1. HI* on Mo(111): rev-vdW-DF2 (remark: this method missed its lab check on binding energies) G<sub>ads</sub> (harmonic), 10 Pa, 200 °C 0.28 eV, G<sub>ads</sub> (harmonic), 10 Pa, 300 °C 0.50 eV, G<sub>ads</sub> (harmonic), 10 Pa, 400 °C 0.72 eV